Calculated properties

We ran ωB97M-V//r2SCAN+rVV10 on the reaction Al(SCH3)2* + F* + CH3SH(g) → Al(SCH3)3* + HF(g) at the added Al atom (originally bonded to 5 F) on α-AlF3 (01-12) surface with one additional AlF3 unit on it (1.92 nm² cell) (remark: not checked against measurements) and found that its reaction energy of the ligand's uptake is 0.85 eV.
We ran r2SCAN with semicore states on a Zn atom (bonded to 5 O at 1.94 to 2.47 Å) in amorphous InGaZnO_x (In/Ga/Zn molar ratio 5/1/6) (defect-free, quenched sample 3) (remark: such values missed their lab check; a learned potential made the glass) and found that its quadrupole coupling C_Q of ⁶⁷Zn is 18.3 MHz.